Computed values

MACE-MPA-0 (machine-learned potential) run on tetragonal NiRhTa₄ (space group I422, #97) finished: arithmetic mean of the Voigt and Reuss shear moduli = 60.42 GPa, Hill Young's modulus EH = 167.6 GPa, second-order elastic constant C11 = 344.6 GPa, second-order elastic constant C12 = 239.7 GPa, second-order elastic constant C13 = 176.9 GPa, second-order elastic constant C33 = 355.7 GPa
r2SCAN+rVV10 run on monoclinic PtZrHfTe₆ (space group Cm, #8) finished: arithmetic mean of the Voigt and Reuss shear moduli = 17.40 GPa, Hill Young's modulus EH = 43.37 GPa, Poisson's ratio νH in the Hill approximation = 0.246
PET-OMat-S (machine-learned potential) run on tetragonal Ni₂RhTa (space group P4/mmm, #123) finished: arithmetic mean of the Voigt and Reuss shear moduli = 99.55 GPa, Hill Young's modulus EH = 260.1 GPa, second-order elastic constant C11 = 333.5 GPa, second-order elastic constant C12 = 196.1 GPa, second-order elastic constant C13 = 167.8 GPa, second-order elastic constant C33 = 295.8 GPa
PET-MAD-S 1.6 (machine-learned potential) run on orthorhombic YLa₂SbAs (space group Pmc2₁, #26) finished: arithmetic mean of the Voigt and Reuss shear moduli = 34.42 GPa, Hill Young's modulus EH = 86.52 GPa, Poisson's ratio νH in the Hill approximation = 0.257, polycrystalline longitudinal sound velocity = 4.075 km s⁻¹, transverse acoustic velocity vT in polycrystalline form = 2.332 km s⁻¹, Debye temperature (elastic) = 249.5 K
PET-OMat-S (machine-learned potential) run on Lu9Al3O2 (space group P-3m1) finished: arithmetic mean of the Voigt and Reuss shear moduli = 45.72 GPa, Hill Young's modulus EH = 113.6 GPa, second-order elastic constant C11 = 138.7 GPa, second-order elastic constant C12 = 43.70 GPa, second-order elastic constant C13 = 39.27 GPa, second-order elastic constant C33 = 141.1 GPa
MACE-MPA-0 (machine-learned potential) run on orthorhombic Ga₃AlAsBi₃ (space group Pmm2, #25), with the lattice vectors of Ga₃AlPBi₃ finished: arithmetic mean of the Voigt and Reuss shear moduli = 16.37 GPa, Hill Young's modulus EH = 44.45 GPa, Poisson's ratio νH in the Hill approximation = 0.358, polycrystalline longitudinal sound velocity = 3.341 km s⁻¹, transverse acoustic velocity vT in polycrystalline form = 1.571 km s⁻¹, Debye temperature (elastic) = 170.7 K
r2SCAN meta-GGA run on tetragonal Ca₃GeO₅ (space group I4/mcm, #140) finished: arithmetic mean of the Voigt and Reuss shear moduli = 59.72 GPa, Hill Young's modulus EH = 148.9 GPa, second-order elastic constant C11 = 166.1 GPa, second-order elastic constant C12 = 42.24 GPa, second-order elastic constant C13 = 72.05 GPa
MEAM (force field) run on rhombohedral CuCo (space group R-3m, #166) finished: arithmetic mean of the Voigt and Reuss shear moduli = 67.06 GPa, Hill Young's modulus EH = 180.7 GPa, energy difference ΔE with respect to the Amm2 phase = 19.94 meV/atom, Poisson's ratio νH in the Hill approximation = 0.347, polycrystalline longitudinal sound velocity = 5.720 km s⁻¹, transverse acoustic velocity vT in polycrystalline form = 2.767 km s⁻¹
PET-OMat-S+D3(BJ) (machine-learned potential) run on tetragonal Tl₄CuAg₃Te₈ (space group P-4, #81) finished: arithmetic mean of the Voigt and Reuss shear moduli = 11.05 GPa, Hill Young's modulus EH = 30.31 GPa, second-order elastic constant C11 = 46.41 GPa, second-order elastic constant C12 = 34.79 GPa, second-order elastic constant C13 = 35.62 GPa, second-order elastic constant C33 = 49.43 GPa
MACE-MPA-0 (machine-learned potential) run on Ti2Ru2CoCuAl2 (space group I-4) finished: arithmetic mean of the Voigt and Reuss shear moduli = 89.29 GPa, Hill Young's modulus EH = 231.5 GPa, ω_max(Γ) of the simulation cell = 361.6 1/cm, energy relative to the P-4m2 ordering with 100% unlike pairs = -8.930 meV/atom, Poisson's ratio νH in the Hill approximation = 0.296, polycrystalline longitudinal sound velocity = 6.540 km s⁻¹
PET-OMAD-S (machine-learned potential) run on orthorhombic La₃CP (space group Cmcm, #63) finished: arithmetic mean of the Voigt and Reuss shear moduli = 35.75 GPa, Hill Young's modulus EH = 91.60 GPa, Poisson's ratio νH in the Hill approximation = 0.281, polycrystalline longitudinal sound velocity = 4.218 km s⁻¹, transverse acoustic velocity vT in polycrystalline form = 2.328 km s⁻¹, Debye temperature (elastic) = 271.0 K
MACE-MPA-0 (machine-learned potential) run on orthorhombic Pd₂Ta₂GeSi (space group Pmc2₁, #26) finished: arithmetic mean of the Voigt and Reuss shear moduli = 73.95 GPa, Hill Young's modulus EH = 198.1 GPa, Poisson's ratio νH in the Hill approximation = 0.340, polycrystalline longitudinal sound velocity = 4.991 km s⁻¹, transverse acoustic velocity vT in polycrystalline form = 2.460 km s⁻¹, Debye temperature (elastic) = 331.3 K
SevenNet-l3i5 (machine-learned potential) run on InAl4P4Sb (space group Imm2) finished: arithmetic mean of the Voigt and Reuss shear moduli = 32.56 GPa, Hill Young's modulus EH = 83.89 GPa, Poisson's ratio νH in the Hill approximation = 0.288, empirically estimated Vickers hardness = 4.916 GPa, polycrystalline longitudinal sound velocity = 5.757 km s⁻¹, transverse acoustic velocity vT in polycrystalline form = 3.139 km s⁻¹
PET-OMat-S (machine-learned potential) run on monoclinic Sn₄Cu₂Ag (space group C2/m, #12), with the lattice vectors of NiCu₂Sn₄ finished: arithmetic mean of the Voigt and Reuss shear moduli = 14.22 GPa, Hill Young's modulus EH = 40.81 GPa, Poisson's ratio νH in the Hill approximation = 0.435, polycrystalline longitudinal sound velocity = 3.772 km s⁻¹, transverse acoustic velocity vT in polycrystalline form = 1.281 km s⁻¹, Debye temperature (elastic) = 161.3 K
PET-OMat-S+D3(BJ) (machine-learned potential) run on trigonal CdHgMg₂Se₄ (space group P31m, #157) finished: arithmetic mean of the Voigt and Reuss shear moduli = 14.44 GPa, Hill Young's modulus EH = 39.43 GPa, ω_max(Γ) of the simulation cell = 306.7 1/cm, energy relative to the ordered P3m1 structure = 0.457 meV/atom, Poisson's ratio νH in the Hill approximation = 0.365, polycrystalline longitudinal sound velocity = 3.646 km s⁻¹
PET-OMat-S (machine-learned potential) run on triclinic Sn₂GeTeSe₃ (space group P1, #1), ordering with P1 symmetry, 46% of pairs unlike finished: arithmetic mean of the Voigt and Reuss shear moduli = 10.64 GPa, Hill Young's modulus EH = 28.19 GPa, ω_max(Γ) of the simulation cell = 185.1 1/cm, energy relative to the ordered Cm structure = -4.705 meV/atom, Poisson's ratio νH in the Hill approximation = 0.324, polycrystalline longitudinal sound velocity = 2.696 km s⁻¹
DFT (PBEsol) run on tetragonal SnY₂ (space group P4/nmm, #129) finished: arithmetic mean of the Voigt and Reuss shear moduli = 37.61 GPa, Hill Young's modulus EH = 93.71 GPa, second-order elastic constant C11 = 92.40 GPa, second-order elastic constant C12 = 45.20 GPa, second-order elastic constant C13 = 34.85 GPa, second-order elastic constant C33 = 145.1 GPa
DFT (PBEsol) run on trigonal TiBaTe₃ (space group P3m1, #156) finished: arithmetic mean of the Voigt and Reuss shear moduli = 15.76 GPa, Hill Young's modulus EH = 42.05 GPa, second-order elastic constant C11 = 63.51 GPa, second-order elastic constant C12 = 37.22 GPa, second-order elastic constant C13 = 31.23 GPa
MACE-MPA-0 (machine-learned potential) run on triclinic Rh₃RuZr₂Hf₂ (space group P1, #1) finished: arithmetic mean of the Voigt and Reuss shear moduli = 32.30 GPa, Hill Young's modulus EH = 90.65 GPa, ω_max(Γ) of the simulation cell = 222.0 1/cm, energy relative to the Amm2 ordering with 40% unlike pairs = 37.36 meV/atom, Poisson's ratio νH in the Hill approximation = 0.403, polycrystalline longitudinal sound velocity = 4.261 km s⁻¹
SevenNet-l3i5 (machine-learned potential) run on tetragonal Cr₂Nb₃ (space group I4/mmm, #139) finished: arithmetic mean of the Voigt and Reuss shear moduli = 17.51 GPa, Hill Young's modulus EH = 50.85 GPa, second-order elastic constant C11 = 243.5 GPa, second-order elastic constant C12 = 136.0 GPa, second-order elastic constant C13 = 150.5 GPa, second-order elastic constant C33 = 227.7 GPa
PET-OMat-S (machine-learned potential) run on orthorhombic Fe₆CoW (space group Fmmm, #69) finished: arithmetic mean of the Voigt and Reuss shear moduli = 55.23 GPa, Hill Young's modulus EH = 136.0 GPa, Poisson's ratio νH in the Hill approximation = 0.232, polycrystalline longitudinal sound velocity = 3.890 km s⁻¹, transverse acoustic velocity vT in polycrystalline form = 2.300 km s⁻¹, Debye temperature (elastic) = 336.2 K
PET-OMAD-S (machine-learned potential) run on rhombohedral Al₂Ga₂Sc₃N₇ (space group R3m, #160) finished: arithmetic mean of the Voigt and Reuss shear moduli = 144.5 GPa, Hill Young's modulus EH = 355.3 GPa, second-order elastic constant C11 = 435.3 GPa, second-order elastic constant C12 = 121.5 GPa, second-order elastic constant C13 = 93.73 GPa, second-order elastic constant C33 = 479.9 GPa
PET-OMat-S (machine-learned potential) run on cubic ZnNiFeTi (space group F-43m, #216), with the lattice vectors of TiFeNiAl finished: arithmetic mean of the Voigt and Reuss shear moduli = 73.80 GPa, Hill Young's modulus EH = 191.4 GPa, second-order elastic constant C11 = 221.9 GPa, second-order elastic constant C12 = 124.9 GPa, second-order elastic constant C44 = 97.84 GPa, Poisson's ratio νH in the Hill approximation = 0.297
Stillinger-Weber (force field) run on tetragonal ZnHg₂STe₂ (space group I-4m2, #119) finished: arithmetic mean of the Voigt and Reuss shear moduli = 17.27 GPa, Hill Young's modulus EH = 46.54 GPa, second-order elastic constant C11 = 72.32 GPa, second-order elastic constant C12 = 35.62 GPa, second-order elastic constant C13 = 42.99 GPa, second-order elastic constant C33 = 71.05 GPa